Si0.5Ge0.5(100), with OH on each dimer's Si and H on its Ge, on alternate sides of the row versus methylated amorphous SiO2 (a model of SiOCH), with 2.8 Si-CH3 and 1.4 OH per nm², initial uptake of bis(ethylcyclopentadienyl)ruthenium with no inhibitor, precursor at 10 Pa
functional: transition-state theory on rev-vdW-DF2//r2SCAN+rVV10 (no better than guessing on published processes)
remark: this method missed its lab check on sticking probabilities; first steps on ideal surfaces, not a film's selectivity; one patch of a glass that a learned potential made; the slab may have a lower form; this approach missed its lab check on selectivity; uptake on SiOCH may be too high; uptake on hydroxylated SiGe may be too high
log10 uptake-rate ratio, hydroxylated SiGe vs. SiOCH, at 250 °C: 1.9
log10 uptake-rate ratio, hydroxylated SiGe vs. SiOCH, at 350 °C: 0.9